Simulation summary

Task: estimate the DFT-LDA result for a freestanding sheet of rhombohedral yttrium indium chloride (YInCl$_{2}$) in No. 160 (3 layers).
Answer: density of states within about 0.2 eV of the Fermi energy 0.997 states/eV per atom

Q: What does AM05 give for hexagonal Cu$_{2}$ScN$_{2}$Cl(11$\bar{2}$0) in No. 187 (7.9 Å film)?
A: The density of states within about 0.2 eV of the Fermi energy is 0.734 states/eV per atom.

Q: What does DFT (PBE) give for the (100) surface of orthorhombic tantalum niobium phosphide (TaNbP$_{2}$) in No. 44 (6.6 Å film)?
A: The density of states within about 0.2 eV of the Fermi energy is 0.641 states/eV per atom.

Task: estimate the DFT-LDA result for the (100) surface of orthorhombic zirconium titanium nitride (ZrTiN) in No. 31 (6.3 Å film).
Answer: density of states within about 0.2 eV of the Fermi energy 1.021 states/eV per atom

Q: What does DFT (PBE) give for hexagonal CrSi (chromium monosilicide) in No. 194?
A: The density of states within about 0.2 eV of the Fermi energy is 0.546 states/eV per atom, the average band velocity magnitude at E$_{F}$ is 2.225 10⁵ m/s, the spin polarization ratio near the Fermi energy is 44.70 % and the maximum spin magnetic moment on a single atom is 1.814 Bohr magnetons.

Q: What does DFT (PBEsol) give for a (110) slab of intermetallic NiAg (about 8 Å thick)?
A: The density of states within about 0.2 eV of the Fermi energy is 1.419 states/eV per atom, the spin polarization ratio near the Fermi energy is -72.03 % and the maximum spin magnetic moment on a single atom is 0.469 Bohr magnetons.

Q: What does WC give for cubic intermetallic ZnPb in No. 221?
A: The density of states within about 0.2 eV of the Fermi energy is 0.442 states/eV per atom and the average band velocity magnitude at E$_{F}$ is 13.15 10⁵ m/s.

Q: What does rev-vdW-DF2 give for the (001) surface of orthorhombic MnAs (manganese arsenide) in No. 62 (6.0 Å film)?
A: The density of states within about 0.2 eV of the Fermi energy is 0.803 states/eV per atom, the spin polarization ratio near the Fermi energy is -31.65 % and the maximum spin magnetic moment on a single atom is 2.752 Bohr magnetons.

Q: What does rev-vdW-DF2 give for orthorhombic intermetallic WMo in No. 65?
A: The density of states within about 0.2 eV of the Fermi energy is 0.554 states/eV per atom and the average band velocity magnitude at E$_{F}$ is 7.589 10⁵ m/s.

Q: What does DFT-LDA give for the (11-20) surface of NiGe in R-3m (8.4 Å film)?
A: The density of states within about 0.2 eV of the Fermi energy is 0.570 states/eV per atom.

Task: estimate the PBE+rVV10L result for a sheet of VWS4 in C2/m (layer count 1).
Answer: density of states within about 0.2 eV of the Fermi energy 0.513 states/eV per atom

Q: What does DFT (PBEsol) give for the (100) surface of CeNi2Ge2 in I4/mmm (8.2 Å film)?
A: The density of states within about 0.2 eV of the Fermi energy is 1.622 states/eV per atom.

Q: What does DFT (PBE) give for trigonal intermetallic PdAuSn$_{2}$ in No. 164?
A: The density of states within about 0.2 eV of the Fermi energy is 0.367 states/eV per atom and the average band velocity magnitude at E$_{F}$ is 9.283 10⁵ m/s.

Q: What does DFT (PBEsol) give for trigonal intermetallic CoAgCu$_{2}$Al$_{6}$(11$\bar{2}$0) in No. 156 (6.2 Å film) (remark: doubtful)?
A: The density of states within about 0.2 eV of the Fermi energy is 0.395 states/eV per atom.

Q: What does DFT (PBE) give for tetragonal WGeSi(100) in No. 129 (9.8 Å film)?
A: The density of states within about 0.2 eV of the Fermi energy is 0.552 states/eV per atom.

Q: What does DFT (PBEsol) give for rhombohedral intermetallic RuNi(10$\bar{1}$0) in No. 166 (6.1 Å film)?
A: The density of states within about 0.2 eV of the Fermi energy is 1.845 states/eV per atom.